Simulation summary

Ba2In5Al3 in P-4m2, no. 115, at 0.5 GPa by DFT (r2SCAN) → lattice constant a 4.820 Å, unit-cell parameter c 11.71 Å, mass per unit volume 5.675 g/cc, average distance from each atom to its closest neighbor 2.972 Å, shortest bond length from Al to its first coordination sphere 2.724 Å, longest Al–X distance (X = first-shell neighbor) 2.793 Å
Sc6CuTeSe in P-6 by DFT (r2SCAN) → lattice constant a 7.641 Å, unit-cell parameter c 3.719 Å, mass per unit volume 4.767 g/cc, average distance from each atom to its closest neighbor 2.803 Å